DFT results

## W substituting for Al at the Σ3 (112)[11̄0] symmetric tilt grain boundary in CsCl-type RuAl, 1.15 solute atoms per nm²
GGA-PBEsol results
remark: not checked against measurements
ΔE_seg, most stable site, referenced to the like site in bulk RuAl (negative for binding): -0.37 eV